DFT results

CuTaO₃ in C2/m; HSE06; highest principal lattice thermal conductivity at 300 K from the Peierls–Boltzmann equation with the HSE06 hybrid functional 7.07 W/mK